{"formula": "bare Ru(0001) surface", "case": "reaction [C2H3O2]* + MoO2Cl2 → Cl* + [C2H3O2]MoO2Cl* at a full inhibitor layer of acetic acid (bound by AcOH → C2H3O2* + ½ H2; 7.6 per nm²), surface cell area 1.57 nm², p = 10 Pa", "xc": "transition-state theory on optB88-vdW//r2SCAN+rVV10", "remark": "not checked against measurements; a lower path may exist; an unconfirmed saddle; the adsorbed precursor is ionized, so this holds only at about one per cell; the product can fall back, so it assumes a further step that takes 1 s; with estimated vibrations", "log10 of the site-normalised net rate (s⁻¹) at 250 °C, parallel reactions not considered": -17.8, "log10 of the site-normalised net rate (s⁻¹) at 400 °C, parallel reactions not considered": -16.8, "log10 of the site-normalised net rate (s⁻¹) at 550 °C, parallel reactions not considered": -16.2}
{"formula": "gas-phase dissociation WF5(OEt) → WF5 + OEt", "xc": "B2GP-PLYP-D3(BJ)//ωB97X-D3(BJ)", "remark": "not checked against measurements; a structure keeps a stray imaginary mode", "BDE at 0 K [eV]": 4.11}
{"formula": "gas-phase reaction Al(CH3)2Cl → Al(CH2)Cl + CH4", "xc": "RPBE//PBE0-D3(BJ)", "remark": "the same calculation in ωB97M-V missed its lab check on main-group barriers", "ΔH‡(298 K), single step [kJ mol⁻¹]": 307.6}
{"formula": "amorphous SiO2 film surface with an areal OH density of 4.1/nm²", "case": "reaction [C2H3O2]* + Ru(tmm)(CO)3 → [C2H3O2]Ru(tmm)(CO)2* + CO (Ru(tmm)(CO)3 = tricarbonyl(trimethylenemethane)ruthenium) at a full inhibitor layer of acetic acid (bound by AcOH + OH* → C2H3O2* + H2O; 3.4 per nm²), 1.45 nm² surface unit cell", "xc": "r2SCAN+rVV10", "remark": "not checked against measurements; an unconfirmed saddle; one patch of a glass that a learned potential made; the slab has a lower form", "transition-state energy relative to the separated reactants [eV]": 1.25, "activation barrier from the adsorbed state [eV]": 1.86}
{"formula": "the aqueous cleavage of the Si-N bond of Si(NH2)2-NH in the ring Si(NH2)2NH(SiH2NH)3 (a cluster model of silicon nitride) by HF", "case": "3 further explicit waters, etchant at 1 mol/L, associative path", "xc": "ωB97M-V/SMD//B3LYP-D4", "remark": "this method missed its lab check", "relative electronic energy of the pre-reactive complex (separated reactants set to zero) [kJ mol⁻¹]": -62.2, "relative electronic energy of TS1 (Si–F bond forming, separated reactants = 0) [kJ mol⁻¹]": -47.7, "relative electronic energy of the first intermediate (adduct, separated reactants = 0) [kJ mol⁻¹]": -122.6, "ΔE_elec of transition state TS2 (2-fold H transfer) vs. separated reactants [kJ mol⁻¹]": -53.3, "ΔEel(separated reactants → adduct IM2) [kJ mol⁻¹]": -60.2, "electronic energy change from the separated reactants to transition state 3 (hydrogen transfer) [kJ mol⁻¹]": -49.9}
{"formula": "CH3CCC(CH3)O adsorbed on Ru/Si-terminated CsCl-type RuSi(110)", "xc": "rev-vdW-DF2", "shortest C-Si distance (adsorbate C, surface Si) [Å]": 1.88, "shortest C-Ru distance (adsorbate C, surface Ru) [Å]": 2.13, "shortest O-Si distance (adsorbate O, surface Si) [Å]": 1.79, "length of the longest C-C bond within the adsorbed species [Å]": 1.51, "intra-adsorbate C–O bond length [Å]": 1.32}
{"formula": "polar Pca2₁ phase of ZrO2 with 3.12 cat.% Ge", "case": "mechanically free, single Zr31GeO64 SQS, monodomain, long axis as 1, polarization as 3, sign of P taken from the fluorite reference", "xc": "HSE", "remark": "not checked against measurements", "piezoelectric charge constant d33 [pm/V]": -1.7, "piezoelectric charge constant d31 [pm/V]": -6.0, "piezoelectric charge constant d32 [pm/V]": -2.4, "piezoelectric charge constant d15 [pm/V]": -5.9, "piezoelectric charge constant d24 [pm/V]": 9.5, "d33,f (clamped film, along c) [pm/V]": -3.83}
{"formula": "Zn3Ni2Ge", "sg": "Fd-3m, cubic", "case": "r2SCAN lattice parameters and atomic positions", "xc": "LAK + Boltzmann transport with a constant mean free path", "remark": "the same calculation in r2SCAN missed its lab check", "apparent carrier conc. n_Hall at 295 K (from magnitude of avg. RH) [×10²² cm⁻³]": 2.69, "Hall mobility at 295 K divided by the mean free path in nm [cm2/V·s]": 1.72}
{"formula": "gaseous TaH2Cp2", "xc": "ωB97X-D3(BJ)", "total dipole moment [D]": 2.57}
{"formula": "neutral Be atom interacting with a neutral Al atom in vacuum", "case": "lowest-lying state found, unrestricted orbitals", "xc": "scalar-relativistic LDA", "remark": "unlike r2SCAN's", "number of unpaired electrons (nα − nβ) at r = 0.7 Å": 1, "number of unpaired electrons (nα − nβ) at r = 0.8 Å": 1, "number of unpaired electrons (nα − nβ) at r = 0.9 Å": 1, "number of unpaired electrons (nα − nβ) at r = 1 Å": 1}
{"formula": "2H-phase MoS2 (P63/mmc) with 1% P-for-S substitution (dopant concentration 3.7×10²⁰ cm⁻³)", "case": "layered crystal in bulk form, neutral dopant superlattice, r2SCAN+rVV10 cell parameters of the undoped host, SOC excluded", "xc": "TASK on r2SCAN+rVV10 geometries", "remark": "the same calculation in HSE06 missed its lab check", "free-hole optical mass m_opt [m_e]": 0.788, "bare plasma frequency ωp [eV]": 0.803}
{"formula": "beta-Si3N4", "case": "S_N defect, charge -2, spin 1/2, on the N site with 3 Si at a mean 1.74 Å, about C1 symmetry, nucleus: S with 2 Si at 2.21 to 2.22 Å, part of the defect, 2.21 Å from the atom with the most spin", "xc": "HSE", "remark": "this charge is never the stable one; the isotropic part lacks core polarization", "³³S hfcc a_iso [MHz]": 4.16, "anisotropic ³³S hyperfine parameter b (A∥ = a + 2b) [MHz]": 14.4}
{"formula": "the reaction CH3CHCH2* → CH3CHCH* + H* on Si-terminated NbSi2(10-12)", "xc": "optB88-vdW//rev-vdW-DF2", "remark": "not checked against measurements", "energy of reaction with all species adsorbed separately [eV]": -0.26}
{"formula": "gaseous Ga(tBu)3", "case": "from the crystal with space group P21/c, 8 formula units per primitive cell, hypothetical packing copied from the Al analogue, an ordered model of a disordered crystal", "xc": "rev-vdW-DF2", "permanent dipole moment [D]": 0.08, "average gallium–carbon bond length [Å]": 2.037}
{"formula": "amorphous Al2O3 bearing 7.2 fluorine atoms per square nanometer", "case": "intact adsorbed SiMe3(NMe2), at a coverage of 0.90/nm²", "xc": "r2SCAN on r2SCAN+rVV10 geometries", "remark": "one small patch, and a learned potential made the glass; the surface is metastable, as it has a lower form; a bond of the surface opens", "ΔE_vac relative to the adsorbate-free surface [eV]": -1.43}
{"formula": "amorphous ZrO2 on an amorphous Al2O3 substrate", "case": "O atom (bonded to 3 Zr at 2.08 to 2.31 Å; 5.2 Å from the defect's centre; 4.5 Å into the amorphous ZrO2 from the interface) at an O vacancy (charge +1; spin moment 1 μB; 1.7 Å into the amorphous ZrO2 from the interface) in a stack", "xc": "PBEsol ΔSCF on HSE06 geometries", "remark": "atoms' shifts narrowly missed their lab check; one small model of the interface; includes a wider rearrangement of the stack; the carrier is trapped on other atoms nearby", "O 1s chemical shift due to initial-state effects, relative to the same atom in the defect-free system [eV]": 0.56, "final-state (screening) contribution to the O 1s binding energy shift relative to the same atom in the defect-free structure [eV]": -0.02}
{"formula": "wurtzite ZnO", "sg": "P63mc, hexagonal", "case": "C_O defect, charge -1, spin 1/2, about C1 symmetry, nucleus: Zn with 1 C at 1.95 Å and 3 O at 1.98 to 2.04 Å, 1.95 Å from the atom with the most spin", "xc": "r2SCAN on HSE06 geometries", "CQ(⁶⁷Zn) [MHz]": -19.5, "atomic spin population (Voronoi partitioning) [electrons]": 0.043}
{"formula": "Li/B co-substituted wurtzite ZnO with cation-site fractions of 25% Li and 25% B", "case": "zero stress, one Zn24Li12B12O48 special quasirandom structure (SQS), single-domain", "xc": "r2SCAN+rVV10", "e33^clamped-ion [C/m²]": -0.45, "internal-relaxation part of the piezoelectric stress coefficient e33 [C/m²]": 1.47, "frozen-ion elastic constant C33 [GPa]": 325}
{"formula": "gas-phase SeO2F fragmenting into SeO2 and atomic fluorine", "xc": "B2GP-PLYP-D3(BJ)//ωB97X-D3(BJ)", "remark": "not checked against measurements", "BDE at 0 K [eV]": 1.60}
{"formula": "gas-phase dissociative ionization e⁻ + AlCl(SMe) → Al(SMe) + Cl⁺ + 2 e⁻", "xc": "r2SCAN-D4//ωB97X-D3(BJ)", "remark": "not checked against measurements", "thermochemical reaction threshold ΔE(0 K) [eV]": 16.69}
{"formula": "C adatom on the Si-terminated TaSi2(10-12) surface", "case": "C at its most stable site, 1.0 atoms/nm²", "xc": "rev-vdW-DF2", "height h of C above the top atoms of the bare surface [Å]": 0.18, "shortest d(C–Si) [Å]": 1.86, "shortest d(C–Ta) [Å]": 2.24, "Bader charge on C [e]": -2.16}
{"formula": "ZrO2 in the tetragonal P42/nmc structure with Dy replacing 12.5% of the cations, charge-balanced by vacancies on 3.12% of the O sites", "case": "fully relaxed Zr28Dy4O62 supercell, one special quasi-random structure", "xc": "r2SCAN+rVV10", "CN_eff(Dy)": 7.8, "average bond length lav of Dy [Å]": 2.342, "CN_eff(Zr)": 6.7, "average bond length lav of Zr [Å]": 2.155, "CN_eff(O)": 3.5, "average bond length lav of O [Å]": 2.174}
{"formula": "beta-Ga2O3", "case": "Cu_Ga defect, charge 0, spin 1, on the Ga site with 6 O at a mean 2.00 Å, about Cs symmetry, nucleus: O with 3 Ga at 1.87 to 2.07 Å and 1 Cu at 2.05 Å, 2.05 Å from the atom with the most spin, mean of 2 alike", "xc": "HSE", "isotropic ¹⁷O hyperfine constant A_iso [MHz]": -24.2, "anisotropic part b of the ¹⁷O hyperfine interaction (A∥ = a_iso + 2b) [MHz]": -11.0, "electric quadrupole interaction constant eQV_zz/h of O-17 [MHz]": -2.37, "electric field gradient asymmetry parameter": 0.56, "atomic spin population (Voronoi partitioning) [electrons]": 0.121, "spin-up minus spin-down s occupation in the atom's PAW sphere [electrons]": 0.006}
{"formula": "2H-MoS2", "sg": "P63/mmc, hexagonal", "case": "Na_i defect", "xc": "r2SCAN+rVV10", "Bader charge of the Na atom in charge state +1 [e]": 0.84}
{"formula": "Si(100)-(2×1), with one OH and one H on each dimer, and every OH on the same side of the row", "case": "O atom (in C4H8O; bonded to C, and to Si of the surface) of reacted butanal (inserted into a surface Si-Si bond), coverage 0.85 per nm²", "xc": "r2SCAN+rVV10", "remark": "other products may be lower", "r(O-C) [Å]": 1.43, "O–Si(surf) bond length [Å]": 1.64, "perpendicular height above the outermost heavy atom of the adsorbate-free substrate [Å]": -0.5}
{"formula": "otherwise H-covered 4H-SiC(0001)", "case": "reaction CH3* + H* → CH4(g) (recombinative desorption) at two neighbouring top atoms (Si-CH3 and Si-H), 0.98 nm² cell", "xc": "r2SCAN+rVV10", "remark": "its k-points omit Γ, so the gap may be too wide", "position of the slab's highest filled level on the vacuum scale prior to the reaction step [eV]": -5.99, "E_LUMO of the slab vs. vacuum (before the step) [eV]": -2.84, "slab HOMO energy vs. vacuum after reaction (any gas-phase product removed) [eV]": -5.28}
{"formula": "one Ta atom filling a monovacancy 4.6 Å beneath the Nb(110) surface", "xc": "BEEF-vdW on rescaled rev-vdW-DF2 geometries", "remark": "the same calculation in rev-vdW-DF2 missed its lab check on pure metals", "Ta_Nb defect formation energy with chemical potentials from solid Ta and solid Nb [eV]": -0.02}
{"formula": "the gas-phase dissociative ionization e⁻ + SiMe3Cl → SiMe3⁺ + Cl + 2 e⁻", "xc": "PBE0-D3(BJ)//ωB97X-D3(BJ)", "remark": "not checked against measurements", "thermochemical reaction threshold ΔE(0 K) [eV]": 11.18}
{"formula": "neutral Li atom interacting with a neutral Pt atom in vacuum", "case": "lowest state identified, atoms colliding head-on, vs. initial relative kinetic energy", "xc": "scalar-relativistic ωB97M-V", "remark": "not checked against measurements", "classical turning point at 300 eV [Å]": 0.539, "classical turning point at 1000 eV [Å]": 0.3553, "classical turning point at 3000 eV [Å]": 0.2226}
{"formula": "a-Ga-Zn-O (cation ratio Ga:Zn = 2:1)", "case": "O atom (bonded to 2 Ga and 2 Zn at 1.87 to 2.15 Å), quenched structure 1, no defects", "xc": "r2SCAN with semicore states", "remark": "such values missed their lab check; a learned potential made the glass", "C_Q (e²qQ/h) of ¹⁷O [MHz]": 2.08}
{"formula": "singly coordinated O bonded to one Hf near the a-HfO2/monolayer WSe2 interface", "case": "1.3 Å into the amorphous HfO2 from interface 1, Fermi level at the VBM of monolayer WSe2, against H2 molecules", "xc": "HISS", "remark": "one site in one model; not checked against measurements", "E_form(q = +1) with respect to the H-passivated site [eV]": 2.82, "E_form(q = 0) with respect to the H-passivated site [eV]": 3.11, "E_form(q = -1) with respect to the H-passivated site [eV]": 3.29}
{"formula": "AlN(10-10), with one F on each top Al and one H on each top N, after replacing 6.5 N per nm² by 3 F each", "case": "surface unit cell of 0.93 nm²", "xc": "HSE06//r2SCAN+rVV10", "remark": "a rebuilt layer, which a real surface needn't reach", "highest occupied state of the slab's upper half relative to the vacuum level [eV]": -7.58, "lowest unoccupied state in the upper half of the slab, referenced to the vacuum level [eV]": -2.68}